DFT results

At the RPBE level, diffusion of the pair of substitutional Cu and a vacancy on Ni sites along the coincidence interface of NiAl(110) with Si-terminated 3C-SiC(111) (10:14 lattice match, 10.9° rotation, strains of 1.4% and -0.6% in SiC) (remark: the same calculation in r2SCAN missed its lab check; an idealized interface; a path might leave an antisite behind) shows a migration barrier along [1-10] of 2.59 eV, a lowest-direction migration energy relative to bulk of 0.19 eV and a migration barrier in the easiest direction minus the bulk's, plus the segregation energy of -0.22 eV.
According to harmonic transition-state theory on RPBE//rev-vdW-DF2, Si3H8(ads) → SiH3SiH2SiH2(ads) + H(ads) on Si-terminated tetragonal MoSi2(112), (CH3)3CN-precovered at 2.4 nm⁻² (cell cross-section 1.65 nm^2) has a log10 of the reverse rate coefficient in s⁻¹ per surface site at 300 °C, for unit coverages of the reacting species of -1.3 and a log10 of the probability of reaction per impinging gas molecule at 300 °C, provided the layer does not block it of -19.9.
At the r²SCAN level, non-polar orthorhombic (Pbcn) HfO2 with La on 3.12% of the cation sites and P on 3.12% of the cation sites (stress-free, one quasi-random Hf30LaPO64 cell) (remark: not checked against measurements) shows an energy relative to the polar orthorhombic Pca2_1 phase of 20.3 meV per formula unit.
At the HSE06 ΔSCF on r2SCAN+rVV10 geometries level, an N atom (bonded to H, N and C) of intact adsorbed benzotriazole on HfO2(-111) (monoclinic, clean surface) (0.76 nm⁻² coverage) (remark: its lab check passed, but had no case like this; at best metastable, as a reacted form is lower) shows a N 1s binding energy (referenced to the vacuum level of the adsorbate-free surface, calibrated to one measured line) of 407.81 eV.
According to r2SCAN ΔSCF on r2SCAN+rVV10 geometries, a Mo atom (bonded to 2 O and 2 Cl, and to 2 F of the surface) of intact adsorbed MoO2Cl2 on AlN(10-10), with one F on each top Al and one H on each top N (1.08 nm⁻² coverage) (remark: its lab check passed, but had no case like this; its calibration, in a metal, may not carry over; functionals disagree widely; less sure for a transition metal in a compound) has a Mo 3d5/2 binding energy (referenced to the vacuum level of the adsorbate-free surface, calibrated to one measured line) of 238.54 eV.
At the harmonic transition-state theory on rev-vdW-DF2 level, the elementary step Ru(C2H5)Cp(CO)2* → Ru(C2H4)Cp(CO)2* + H* on the Ru(0001) surface precovered with 7.5 NH species per nm² (cell cross-section 1.59 nm^2) (remark: this method missed its lab check on clean surfaces' barriers; the layer has a lower arrangement that the search missed; may be too fast, as any rise to the separated fragments isn't counted) shows a decadic logarithm of the forward rate coefficient in s⁻¹ at 200 °C of 1.3, a decadic logarithm of the forward rate coefficient in s⁻¹ at 300 °C of 3.1 and a decadic logarithm of the forward rate coefficient in s⁻¹ at 400 °C of 4.5.
According to LAK ΔSCF on r2SCAN geometries, the nearest metal to an H on metal at an O vacancy holding one H (charge +1) in a-InGaO (In:Ga = 3:1) (remark: not checked against measurements; a learned potential made the glass; without the cell's charged background, about 0.2 eV higher per unit of positive charge; some sites aren't minima in HSE06; some sites include a lasting rearrangement of the glass) has an average Ga 2p binding energy shift for 10 sites occupied by Ga, with respect to the Ga average in the defect-free film of 0.18 eV, a ΔEB(Ga 2p) relative to the Ga average in the defect-free film (minimum of 10 Ga sites) of -0.13 eV, a Ga 2p core-level shift (CLS) from the mean Ga 2p BE of the defect-free film, maximum across the 10 sites that are Ga of 0.48 eV, a Ga 2p core-level binding energy shift relative to the Ga average in the defect-free film, averaged over the 7 sites bonded to 3 O and 1 H of 0.18 eV and a Ga 2p core-level binding energy shift relative to the Ga average in the defect-free film, averaged over the 3 sites bonded to 4 O and 1 H of 0.16 eV.
According to TASK on r2SCAN geometries, O-doped Ge (Fd-3m, 3.4×10²⁰ cm⁻³, 0.781 at.% substitutional O) (periodic array of neutral dopants, at the undoped r2SCAN lattice, site symmetry mm2, no spin-orbit coupling, conduction band edge taken at L) (remark: not checked against measurements; another form is close in energy, and other methods may prefer it; its carriers are neither clearly free nor bound) has a shift on doping of the fourth-lowest level into which the conduction band edge splits of 0.079 eV and a spectral weight of the fourth-lowest level into which the conduction band edge splits of 42 %.